DFT results

Formula	Space group	System	Method	Remark	Result
TiCl$_2$	Fmm2	ε$_{biax}$ = -0.5% in the (010) plane	HSE06+D3	-	calculated smallest direct gap 1.688 eV; E(ε) − E(0) 0.864 meV per atom; mean biaxial stress (tension positive) -0.937 GPa
Hf3TaS2Te5Se	Pm	-3% biaxial strain in the (010) plane	LDA	-	calculated band gap 0.00 eV
Ir2AgRu4	Imm2	-	LDA	-	DOS near E$_F$ (about ±0.2 eV) 0.966 states/eV per atom
La$_6$FeBi$_2$	P$\bar{6}$2m	-	HSE06	-	DOS near E$_F$ (about ±0.2 eV) 0.512 states/eV per atom; near-E$_F$ spin polarization 41.61 %; maximum site-projected spin moment 3.030 Bohr magnetons
ZrPtS$_4$	P2/m	-	rev-vdW-DF2	-	cell volume per atom 20.3 Å³ per atom
BaCoS$_2$O$_8$	R$\bar{3}$	-	r2SCAN	-	cell volume per atom 12.6 Å³ per atom
InBi	P4/nmm	ε$_{biax}$ = +3% in the (100) plane	PBEsol+D3(BJ)	-	DOS near E$_F$ (about ±0.2 eV) 0.279 states/eV per atom
ScAl$_3$BN$_5$	Cm	at the lattice parameters of GaAl$_3$BN$_5$	r2SCAN	-	conduction-band effective mass 0.58 m0
AgGe$_2$As$_3$	Cc	-	r2SCAN	-	formation energy from the elements 0.01 eV atom⁻¹
ordered Rb$_{0.5}$K$_{0.5}$LiCdTe$_2$	C222	-	PBEsol	-	cell volume per atom 30.7 Å³ per atom
LiCN	Pmmn	-	PBEsol	-	calculated band gap 3.70 eV
Ti$_8$C$_2$N$_3$	C2/m	ε$_{biax}$ = +0.75% in the (001) plane	TM	-	DOS near E$_F$ (about ±0.4 eV) 0.523 states/eV per atom
K$_2$CrCl$_2$Br$_2$	I4/mmm	-	r2SCAN	-	ρ$_{calc}$ 2.995 g/cm3; mean NN distance 2.759 Å; cell parameter a 4.957 Å; lattice constant c 16.29 Å; ⟨d⟩ from the Cr site to its 6 NNs 2.530 Å
Pb$_3$CdSe$_2$Te$_2$	R$\bar{3}$m	-	PBEsol	-	conduction-band effective mass 0.15 m0
La$_2$InTe	Pmmm	-	SCAN+rVV10	-	formation energy from the elements -1.16 eV atom⁻¹
CH$_7$N$_7$O$_4$	Pc	-	r2SCAN+D3(BJ)	doubtful	conduction-band effective mass 6.59 m0
UCoGa5	P4/mmm	+0.5% biaxial strain in the (001) plane	r2SCAN	-	DOS near E$_F$ (about ±0.2 eV) 0.467 states/eV per atom; E(ε) − E(0) 0.595 meV per atom; mean biaxial stress (tension positive) 1.088 GPa
ordered Ge$_{0.375}$Sn$_{0.375}$Si$_{0.25}$	Cm	+1.5% (001) biaxial strain, out-of-plane dimension fixed	r2SCAN	-	E(ε) − E(0) 4.890 meV per atom; mean biaxial stress (tension positive) 2.071 GPa
TiNiZn4Cd2	P4/mmm	-	MACE-MPA-0 (machine-learned potential)	doubtful: it relaxed to a cell whose proportions differ from the given one's by over 8%	cell volume per atom 15.9 Å³ per atom
Ru$_4$IrCo	P3m1	-2.4% [11$\bar{2}$0] uniaxial strain	PBEsol+DMFT	-	maximum PM-phase persistent d-shell moment 0.532 Bohr magnetons; max. instantaneous d moment 1.583 Bohr magnetons; quasiparticle mass renormalization 1.454
Al$_3$GaBP$_5$	Cm	+1% [001] uniaxial strain	PBEsol	-	cell volume per atom 18.5 Å³ per atom
C$_{14}$H$_{10}$N$_4$O$_4$	P$\bar{1}$	-	rVV10	-	conduction-band effective mass 4.04 m0
C$_{12}$H$_{10}$CuN$_{12}$	P$\bar{1}$	-	r2SCAN+D3(BJ)	-	cell parameter a 6.250 Å; unit-cell parameter b 7.076 Å; lattice constant c 9.205 Å; ρ$_{calc}$ 1.768 g/cm3; mean NN distance 1.168 Å; minimum first-shell coordination distance d$_{min}$ of H 1.009 Å
Ba2InTe4	P21/m	-	HSE06	-	calculated band gap 0.00 eV
TiCr2NbO8	C222	on the lattice of TiV2NbO8	SOGGA	-	calculated band gap 0.00 eV
C$_6$H$_8$Te$_4$	P1	under 4 GPa pressure	HSE06+D3(BJ)	-	calculated band gap 1.00 eV
Nb$_2$MnIr$_3$	Cmmm	↑↑ spin arrangement	HSE06	-	calculated band gap 0.00 eV
HfW$_2$N	P4/nmm	at the lattice parameters of HfTa$_2$N	r2SCAN	-	elastic stiffness coefficient c$_{33}$ 367.2 GPa; elastic stiffness coefficient c$_{44}$ 100.4 GPa; VRH Poisson's ratio 0.272; polycrystalline longitudinal sound velocity 4.736 km s⁻¹; transverse wave speed c$_T$ in a polycrystalline solid 2.652 km s⁻¹; Θ$_D$ (elastic) 355.5 K
ordered ZnS$_{0.25}$Se$_{0.25}$Te$_{0.5}$	I$\bar{4}$2m	-	PBEsol	-	ρ$_{calc}$ 5.401 g/cm3; mean NN distance 2.434 Å; cell parameter a 5.790 Å; lattice constant c 11.51 Å; ⟨d⟩ from the Zn site to its 4 NNs 2.506 Å
Li$_{14}$Mn$_2$O$_9$	P$\bar{3}$	ε$_{biax}$ = +2% in the (0001) plane	PBEsol+SOC	-	total magnetic moment per atom 0.40 Bohr magnetons per atom
Fe$_5$Si	P$\bar{6}$2m	at the lattice parameters of Ni$_5$Si	r2SCAN	-	calculated band gap 0.00 eV
SrY$_2$F$_8$	P4/mmm	-	HSE06	-	cell volume per atom 15.5 Å³ per atom